## Cu9Hg2Ge (space group P4/mmm)
PBEsol results
density of states within about 0.4 eV of the Fermi level: 0.276 states/eV per atom

## TaPt4SSe9 (space group P3m1)
LDA results
density of states within about 0.4 eV of the Fermi level: 0.275 states/eV per atom